Be2Mo in Fd-3m, #227; DFT (r2SCAN); strongest Raman line above 50 cm⁻¹: 211 cm⁻¹; highest vibration at Γ, without the longitudinal shift: 717 cm⁻¹
BaLa2O4 in Pnma; DFT (r2SCAN) (remark: with a line 95% as strong at 342 cm⁻¹); strongest Raman line above 50 cm⁻¹: 321 cm⁻¹
BaSe3 in P-42_1m, #113; r2SCAN+rVV10; strongest Raman line above 50 cm⁻¹: 239 cm⁻¹; scattering efficiency of the strongest Raman line above 50 cm⁻¹: 8821.1 10⁻⁹ per cm and steradian; scattering efficiency of all the Raman lines above 50 cm⁻¹, longitudinal ones aside: 19978.9 10⁻⁹ per cm and steradian; share of the strongest Raman line in the spectrum's area: 44 %; highest vibration at Γ, without the longitudinal shift: 253 cm⁻¹
Ru2VSc in Fm-3m, #225; DFT (r2SCAN); strongest Raman line above 50 cm⁻¹: 217 cm⁻¹; highest vibration at Γ, without the longitudinal shift: 296 cm⁻¹